[hybrid DFT (HSE06)] bixbyite In2O3, S_O, charge +1, spin 1/2, about C1 symmetry, nucleus: In with 5 O at 2.09 to 2.22 Å and 1 S at 2.81 Å, 2.81 Å from the atom with the most spin (remark: this charge is never the stable one; the isotropic part lacks core polarization): ¹¹⁵In isotropic hyperfine constant = -49.1 MHz, anisotropic ¹¹⁵In hyperfine interaction constant b (A∥ = a + 2b) = 8.66 MHz
[DD-PBE0 on HSE06 geometries] monoclinic InGaZnO4 (P2/m), Mn_Ga, Ga and Zn ordered in rows, charge +2, spin 1, about Cs symmetry, nucleus: In with 6 O at 2.15 to 2.34 Å, 3.61 Å from the atom with the most spin (remark: the isotropic part lacks core polarization): ¹¹⁵In isotropic hyperfine constant = 4.55 MHz, anisotropic ¹¹⁵In hyperfine interaction constant b (A∥ = a + 2b) = 1.38 MHz